Calculated properties

| Crystal | Space group | Functional | Remark | Barrier to splitting adsorbed NH3 in r2SCAN [eV] | Transition-state energy for splitting NH3 in r2SCAN [eV] | Energy of NH3's fragments side by side in r2SCAN [eV] |
|---|---|---|---|---|---|---|
| Ni₄YSi(001) surface | Cmmm | r2SCAN | on the YNi2 side of (001), nearest to Ni | 0.76 | -0.18 | -1.91 |